First-principles data

## In2Cu2NiRhZr2 (space group #115), neutral nickel vacancy (V_Ni), pure-element reservoirs, 32-atom supercell
OFR2 results
remark: doubtful: it includes the strain energy of another functional's geometry
defect formation enthalpy ΔH_f: 1.14 eV

## FeMn3B3C (space group #6)
r²SCAN results
bulk elastic modulus: 216 GPa

## CdZnMg2SSe3 (space group #8)
r²SCAN results
unit-cell parameter a: 15.26 Å
lattice constant b: 4.134 Å
lattice constant c: 14.38 Å
mass per unit volume: 4.108 g/cm^3
nearest-neighbor distance averaged over all atoms: 2.478 Å
conventional unit cell angle β: 118.0 deg

## Al4Ni2RhIr (space group #166), (11-20) face, 10.4 Å slab
vdW-DF2 results
remark: doubtful: it includes the strain energy of another functional's geometry
surface energy γ: 0.92 J/m^2

## Mg3Cd4Se2Te5 (space group P1)
r²SCAN results
unit-cell parameter a: 4.522 Å
lattice constant b: 7.809 Å
lattice constant c: 13.46 Å

## CoCaSi (space group #129), (100) face, 5.8 Å slab
HSE results
remark: doubtful: it includes the strain energy of another functional's geometry
surface energy γ: 1.41 J/m^2

## VTi3C3 (space group #63), neutral carbon vacancy (Vac_C) (site 1 of 2), pure-element reservoirs, 28-atom supercell
r²SCAN results
defect formation enthalpy ΔH_f: 2.50 eV

## ilmenite-type lithium niobate (space group #148), tin replacing lithium (Sn_Li), site fraction 1/8
SevenNet-0+D3(BJ) (machine-learned potential) results
substitution energy E_sub: 2.81 eV

## CuPt2 (space group #166), (10-11) face, 11.6 Å slab
GGA-PBEsol results
surface energy γ: 1.79 J/m^2

## AlZnMg3 (space group #12)
r²SCAN results
mean atomic volume: 19.9 Å³/atom

## Zn2Hg2CdSe5 (space group #44), (100) face, 8.3 Å slab
HSE results
nearest-neighbor distance averaged over all atoms: 2.509 Å
film thickness t from the outermost nuclear positions: 7.079 Å
shortest interatomic distance: 2.422 Å

## CdLiRbS2 (space group #119), neutral lithium-on-cadmium antisite (Li_Cd), calculated in a cell of 25 atoms
r2SCAN+D3(BJ) results
remark: doubtful: the moment doesn't fit the electron count, so bands are partly filled on this k-mesh
total magnetization of the cell: 0.695 μ_B
highest spin magnetic moment among all atomic sites: 0.070 μ_B